DFT results

[LAK ΔSCF on r²SCAN geometries] amorphous InGaZnO4, In atom (with a share of the trapped electrons; neighbours O at 2.13, 2.15 and 2.18 Å; nearest metal Ga at 2.95 Å; 4.61 Å from the defect) at interstitial H (charge -1; as a hydroxyl; nearest metals Ga at 2.2 Å, Ga at 2.5 Å, Ga at 2.7 Å, Zn at 2.8 Å and In at 3.0 Å) (remark: not checked against measurements; a learned potential made the glass; metals trap two of the electrons, and in HSE06 such forms are almost never as stable as charge +1; includes a lasting rearrangement of the glass; without the cell's charged background, about 0.2 eV higher per unit of positive charge): ΔBE(In 3d) relative to the In mean in the defect-free film = -0.36 eV